{"formula": "Mg-doped Σ11 (113)[1-10] symmetric tilt grain boundary in bcc Mo", "case": "energetically preferred site, 0.99 nm² of boundary area per solute atom", "xc": "r2SCAN meta-GGA", "shortest Mg-Mo distance from the solute [Å]": 2.80, "Bader charge of the Mg solute [e]": 1.57, "Voronoi volume of the Mg solute [Å³]": 20.6}